1. Pb2MoO5 [C2/m]: a fit to the RPA's screening (on r2SCAN's bands) inverse screening length μ 1.27 Å⁻¹
2. Li<sub>3</sub>HoP<sub>2</sub> [P-3m1]: r2SCAN+rVV10 theoretical density 4.35 g cm⁻³, decomposition energy (negative if stable) -2 meV atom⁻¹
3. LaCuOTe [P4/nmm]: r²SCAN atomic volume 20.4 Å³ per atom
4. CrVO4-type InPO<sub>4</sub> [Cmcm]: B3LYP theoretical smallest direct band-gap energy E<sub>g</sub>,dir 4.78 eV, theoretical E<sub>g</sub> (with SOC) 4.53 eV, theoretical density 4.60 g cm⁻³, decomposition energy (negative if stable) -45 meV atom⁻¹; vs experiment: band gap 4.5 eV (orthorhombic), density 4.9 g/cm³ (orthorhombic, 298 K)
5. Ba<sub>4</sub>Cu<sub>2</sub>O<sub>7</sub> [P2<sub>1</sub>/c], temperature: 300: Boltzmann equation in the hybrid HSE06 average lattice thermal conductivity at 300 K from the Boltzmann transport equation (HSE06) 3.31 W/m·K, LTC in the most thermally resistive direction at 300 K from the phonon Boltzmann equation at the HSE06 level 3.19 W/m·K, highest-to-lowest directional ratio of lattice thermal conductivity κ<sub>l</sub> at 300 K obtained by solving the BTE with HSE06 1.06, HSE06-BTE average phonon linewidth normalized by frequency at 300 K 2.78 %, relative coherence contribution to the lattice thermal conductivity at 300 K (BTE, HSE06) 8.89 %
6. Cd<sub>4</sub>Te<sub>3</sub>Se [Pmm2]: r²SCAN r2SCAN Boltzmann-transport lattice thermal conductivity κ<sub>l</sub> along the best-conducting direction at 300 K 4.31 W/m·K
7. Cs<sub>4</sub>BaI<sub>5</sub> (10-17) surface [R-3m]: r²SCAN work function 1.79 eV
8. Sr<sub>2</sub>TaVO<sub>6</sub> [I4/m]: r2SCAN+U magnetic moment per atom 0.00 μ_B/atom
9. In<sub>4</sub>PbBi<sub>3</sub> (112) surface [I4/mcm]: r²SCAN (remark: perhaps lowered by a distortion) surface energy per unit area 0.32 J/m²
10. Hf<sub>3</sub>TiO<sub>8</sub> [I-42m]: the Bethe-Salpeter equation (on r2SCAN's bands) BSE-calculated electron–hole binding energy of the lowest-lying spin-singlet exciton 0.878 eV, exciton singlet–triplet splitting 122.3 meV, energy of the first non-dark singlet exciton relative to the lowest singlet 0.000 meV, energy offset ΔE of the lowest optically bright exciton from the lowest singlet state 0.000 meV
11. scheelite-type ZrGeO<sub>4</sub>: an optimally tuned hybrid (PBE-based, with a spin-orbit correction) theoretical E<sub>g</sub>^dir − E<sub>g</sub> (optimally tuned hybrid) 0.16 eV
12. HgGa<sub>4</sub>As<sub>4</sub>S [Cm]: r²SCAN theoretical density 5.78 g cm⁻³, decomposition energy (negative if stable) 13 meV atom⁻¹, cohesive energy (E<sub>coh</sub>) 3.05 eV atom⁻¹
13. Sc<sub>2</sub>GeTe<sub>4</sub> (001) surface [C2/m]: r²SCAN surface energy per unit area 0.25 J/m²
14. Li<sub>2</sub>MgSi [P-43m]: r²SCAN aa component of the lattice thermal conductivity tensor at 300 K (BTE with r2SCAN force constants) 3.50 W/m·K, b-axis lattice thermal conductivity at 300 K from the Boltzmann transport equation with r2SCAN 3.50 W/m·K, r2SCAN BTE lattice thermal conductivity along c at 300 K 3.50 W/m·K, κ-weighted median phonon MFP (r2SCAN, BTE, 300 K) 13.5 nm, mean κ<sub>lat</sub> at 300 K with no phonon–isotope scattering (r2SCAN phonon BTE) 3.53 W/m·K, four-phonon scattering rate of heat-carrying phonons normalized to their total rate at 300 K (Boltzmann equation, r2SCAN functional) 11.7 %
15. NiAs-type BaO [P6<sub>3</sub>/mmc]: r2SCAN0 low-frequency dielectric constant 20.5; vs experiment: BaO (Fm-3m): static permittivity 34 (at 248 and 333 K, 600 MHz)
16. Hf<sub>3</sub>O (11-26) surface [R-3c]: PBEsol work function 3.47 eV